| formula | space group | case | method | remark | specific surface energy [J/m2] |
|---|---|---|---|---|---|
| tetragonal GeS₂ | I4̄2d | (110) slab, 13.8 Å film | PBEsol+D3(BJ) | doubtful: it includes the strain energy of another functional's geometry | 0.79 |